First-principles data

formula  case  functional  remark  substitution energy [eV]
zinc-blende GaN  Rh-on-Ga substitution, on 1 of 16 sublattice sites  LDA  doubtful: it includes the strain energy of another functional's geometry  5.1